r2SCAN run on NiAl [Pm-3m], free-standing 1.21 nm thick (110) film, 6 atomic layers, with 8.6 F atoms/nm² adsorbed in an ordered layer on the top face finished: adsorption height of F relative to the highest film atom = 1.25 angstrom, shortest F–Al adsorbate–substrate distance = 1.90 angstrom